Calculated properties

We ran r2SCAN meta-GGA on TiVO4 (C2/m) and found that its weighted surface energy γ̄ (Wulff shape) is 0.86 J/m^2, its dominant facet family's share of the equilibrium crystal shape (ECS) area is 24 %, its flatness of the Wulff construction is 1.05, its elongation of the equilibrium crystal shape is 1.23, its Wulff crystal sphericity is 0.90 and its ΔE_f (5 nm particle) is -2.887 eV atom⁻¹. We ran r2SCAN meta-GGA on ThPd3 (No. 221) and found that its density is 12.38 g cm⁻³, its cohesive energy is 5.47 eV atom⁻¹ and its D(E_F) is 0.384 per eV per atom.